| crystal | case | method | remark | ΔE_mix vs. isostructural 2D WSe2 and 2D WS2 [meV per atom] |
|---|---|---|---|---|
| W3SeS5 | sheet | PET-OMAD-S+D3(BJ) (machine-learned potential) | doubtful: the cell and its end members may not have kept one structure | -2.028 |
| W3Se5S | 2D slab | Stillinger-Weber (force field) | doubtful: the cell and its end members may not have kept one structure | 4.841 |